N(Si)2(Al) dangling-bond defect near the interfaces of Si3N4 with the polar faces of Al0.25Ga0.75N, 1.2 Å into the amorphous Si3N4 from interface 1, the metal face, (0001), of Al0.25Ga0.75N against Si3N4, total charge 0, reaction: N• + H2 → N-H + H; r2SCAN+rVV10 (remark: one path at one site in one model; the released atom ends up bonded, not free; an end point may not be fully relaxed; the start is hardly a minimum; not checked against measurements); Ea (forward): 0.01 eV; energy of the final state relative to the initial state: -0.56 eV